Simulation summary

monoclinic InGaAl4P2As4 (Cm, no. 8)
functional: DFT (r2SCAN)
shortest distance from In to its first shell of neighbours: 2.546 Å
longest distance from In to its first shell of neighbours: 2.612 Å

cubic InNiSn (F-43m, no. 216)
functional: hybrid DFT (HSE06)
elastic constant C44: 41.47 GPa
Poisson's ratio (Hill average): 0.294
longitudinal speed of sound in a polycrystal: 4.294 km/s
transverse speed of sound in a polycrystal: 2.317 km/s
elastic Debye temperature: 286.2 K

trigonal KLiZnTe2 (P3m1, no. 156)
functional: DFT (LDA)
mean electron effective mass: 0.11 m_e

rhombohedral BaNi3 (R-3m, no. 166)
functional: DFT-PBEsol
remark: without LO-TO splitting
highest zone-center phonon frequency: 273 cm-1

tetragonal GaAl2P2As (I-4m2, no. 119), uniaxially strained by +4.5% along [110], zero transverse strain
functional: DFT (LDA)
computed band gap: 1.38 eV

monoclinic LaHTeSe (Pm, no. 6)
functional: DFT-PBEsol
volume: 26.2 Å³/atom

orthorhombic La2PtAgZn4 (Amm2, no. 38)
functional: MS0
remark: doubtful: it includes the strain energy of another functional's geometry
formation energy: -0.53 eV/atom

MgTe (Cm)
functional: DD-r²SCANH
computed band gap: 4.04 eV
experiment: MgTe (phase not stated): band gap = 3.5 eV (approximate)

monoclinic BaSrLa2F10 (C2, no. 5)
functional: SevenNet-l3i5 (machine-learned potential)
highest zone-centre vibration of the computed cell: 405.7 cm⁻¹

tetragonal Cu4S3O (I-42m, no. 121), at 5 GPa
functional: PET-MAD-S 1.6 (machine-learned potential)
volume: 14.8 Å³/atom

LuHfSbO6 (P312), on the lattice of LaHfSbO6
functional: DFT (r2SCAN)
remark: without LO-TO splitting
highest zone-center phonon frequency: 606 cm-1

orthorhombic K3AlP2 (Ibam, no. 72)
functional: DFT (r2SCAN)
formation energy: -0.64 eV/atom

CsAg2RhF6 (R-3), +1.6% uniaxial strain along [11-20]
functional: rev-vdW-DF2
volume: 17.9 Å³/atom

hexagonal Y3TiB8 (P6/mmm, no. 191)
functional: DFT (r2SCAN)
density of states within about 0.4 eV of the Fermi level: 0.283 states/eV per atom
shear modulus (Hill average): 166.9 GPa
Young's modulus (Hill average): 383.3 GPa
elastic constant C11: 408.9 GPa
elastic constant C12: 49.77 GPa
elastic constant C13: 91.52 GPa

CsCl-type CoSi (Pm-3m)
functional: r²SCAN+SOC
largest spin moment on one atom: 0.940 μB
largest orbital moment on one atom, in size: 0.017 μB

tetragonal silver zinc phosphate (I-4, no. 82)
functional: DFT (r2SCAN)
remark: without LO-TO splitting
highest zone-center phonon frequency: 1020 cm-1

Ti4W (R-3m)
functional: DFT (r2SCAN)
density: 7.451 g/cm³
mean distance to the nearest neighbour: 2.626 Å
lattice constant a: 4.582 Å
lattice constant c: 13.80 Å
mean distance from the Ti site to its 14 nearest neighbours: 2.980 Å

cubic Rh3Ga (Pm-3m, no. 221)
functional: DFT (LDA)
elastic constant C44: 117.9 GPa
Poisson's ratio (Hill average): 0.384

hexagonal Ti3In3Al2 (P-62m, no. 189)
functional: SevenNet-l3i5 (machine-learned potential)
shear modulus (Hill average): 34.15 GPa
Young's modulus (Hill average): 90.40 GPa
elastic constant C11: 122.3 GPa
elastic constant C12: 66.35 GPa
elastic constant C13: 69.03 GPa
elastic constant C33: 114.5 GPa

rhombohedral barium hexafluoronickelate(IV) (R-3m, no. 166), +1% uniaxial strain parallel to [1-100]
functional: SevenNet-0+D3(BJ) (machine-learned potential)
energy relative to the unstrained cell: 0.199 meV/atom
uniaxial stress, positive in tension: 0.464 GPa

orthorhombic W3Mn (Cmmm, no. 65)
functional: DFT (r2SCAN)
volume: 15.1 Å³/atom

Na2HgSiTe4 (I-42m)
functional: hybrid DFT (HSE06)
computed smallest direct gap: 1.417 eV

Li2ZrO3 (Cmmm)
functional: hybrid DFT (HSE06)
remark: without LO-TO splitting
highest zone-center phonon frequency: 649 cm-1

CdSiP2 (I-42d), +2% biaxial strain in the (100) plane
functional: DFT-PBEsol
remark: without LO-TO splitting
highest zone-center phonon frequency: 463 cm-1